Simulation summary

Q: What does r²SCAN+U shifted to the HSE06 gap give for lithium chromium vanadium oxide (Li₂CrV₃O₈) (C2/c, #15)?
A: The refractive index along the b axis at 589 nm is 1.93, the refractive index at 589 nm at 6° to the c axis is 2.30 and the n(589 nm) nearly ⊥ bc is 2.27.

Q: What does r²SCAN+U give for bismuth magnesium nickel oxide (Bi₂MgNiO₆) (P2₁/c, #14)?
A: The magnetization M is 0.0 Bohr magnetons per atom.

Q: What does r2SCAN give for neodymium rhodium germanide (Nd₃Rh₄Ge₁₃) (Pm3̄n, #223)?
A: The DOS at the Fermi level is 0.28 per eV per atom.

Task: estimate the r2SCAN result for the Sc-Ru-Au compound Sc₅Ru₄Au (P4/mmm, #123).
Answer: plasma energy ħω_p 5.00 eV, r.m.s. Fermi speed 5.83 ×10⁵ m/s, ρλ 12.4 ×10⁻¹⁶ Ω m², ω_p,min 4.45 eV, ω_p,max 5.94 eV and product of bulk resistivity and mean free path (ρ_0λ) along the optimal axis 9.87 ×10⁻¹⁶ Ω m²

Task: estimate the r²SCAN+rVV10 result for barium rhodium bismuth antimonide (BaRhBiSb) (P4/nmm, #129).
Answer: DOS at the Fermi level 0.71 per eV per atom

Q: What does r²SCAN+U give for Mg2MnVO6 (P1)?
A: The depth of the opposite-spin VBM below the overall VBM is 1.50 eV and the spin splitting between the conduction band edges is 0.62 eV.

Q: What does r²SCAN+rVV10 give for the Ba-Ca-Bi compound Ba₃Ca₂Bi₃ (P6₃/mcm, #193)?
A: The total spin magnetic moment with spin-orbit coupling is 0.99 μB per formula unit.

Task: estimate the r2SCAN result for the Mn-Ru compound MnRu₂ (Cm, #8).
Answer: plasma energy ħω_p 3.45 eV, r.m.s. Fermi speed 2.95 ×10⁵ m/s, ρλ 13.4 ×10⁻¹⁶ Ω m², ω_p,min 2.58 eV, ω_p,max 4.24 eV and product of bulk resistivity and mean free path (ρ_0λ) along the optimal axis 9.36 ×10⁻¹⁶ Ω m²